Simulation summary

[HSE06] TaRhCu₄ (F4̄3m), Pd at the Cu position, 3.12% Pd-doped: density of states within about 0.4 eV of the Fermi level = 0.239 states/eV per atom
[r2SCAN] Nb₄W₂C₅ (C2), P at the C position (site 4 of 5), site fraction 1/15: density of states within about 0.4 eV of the Fermi level = 0.419 states/eV per atom
[BLYP] NiPS (Pca2₁), neutral S vacancy, supercell size: 24 atoms: density of states within about 0.4 eV of the Fermi level = 0.536 states/eV per atom
[r2SCAN+SOC] Sr₂MgPd₄Si₃ (P4̄m2), neutral Si-on-Pd antisite defect (site 1 of 3), supercell size: 40 atoms: density of states within about 0.4 eV of the Fermi level = 0.447 states/eV per atom
[HSE06] Nb₂MnSi₂ (P4/mbm) (remark: not the ground state): density of states within about 0.4 eV of the Fermi level = 0.311 states/eV per atom, spin polarisation near the Fermi level = 52.53 %, largest spin moment on one atom = 3.923 μB
[r2SCAN] MgMn₂Te₄ (I4₁/amd), neutral Mn-on-Mg antisite defect, supercell size: 28 atoms: density of states within about 0.4 eV of the Fermi level = 0.383 states/eV per atom, spin polarisation near the Fermi level = 97.82 %, net spin moment of the cell = 37 μB, largest spin moment on one atom = 4.425 μB
[PBEsol] LaCo (P6₃/mmc), neutral Co-on-La antisite defect, supercell size: 32 atoms: density of states within about 0.4 eV of the Fermi level = 0.919 states/eV per atom, spin polarisation near the Fermi level = -10.85 %, largest spin moment on one atom = 1.504 μB
[TM] Ba3Ag4In2 (C2/m): density of states within about 0.4 eV of the Fermi level = 0.701 states/eV per atom
[PBEsol] Nb₃Te₄ (P6₃/m): density of states within about 0.4 eV of the Fermi level = 0.433 states/eV per atom
[r2SCAN+rVV10] Ge₂MnSe₄ (R3̄m): density of states within about 0.4 eV of the Fermi level = 0.340 states/eV per atom, largest spin moment on one atom = 3.938 μB
[LDA+SOC] A15 W, substitutional Ti atom (14-fold site), 12.5% Ti-doped: density of states within about 0.4 eV of the Fermi level = 0.642 states/eV per atom
[PBEsol] WMoPt₂ (P4/mmm), Ag at the Pt position, site fraction 1/16: density of states within about 0.4 eV of the Fermi level = 0.773 states/eV per atom
[PBEsol] Ir₇Si (Fm3̄m): density of states within about 0.4 eV of the Fermi level = 0.806 states/eV per atom
[r2SCAN+SOC] HfZr₂MoC₄ (P1̄): density of states within about 0.4 eV of the Fermi level = 0.319 states/eV per atom
[r2SCAN+SOC] Pt₉Sn₂Bi (P4/mmm), neutral Pt vacancy (site 3 of 4), supercell size: 24 atoms: density of states within about 0.4 eV of the Fermi level = 0.447 states/eV per atom
[r2SCAN] TiIr₅ (Cmmm), neutral Ir vacancy (site 3 of 3), supercell size: 36 atoms: density of states within about 0.4 eV of the Fermi level = 0.787 states/eV per atom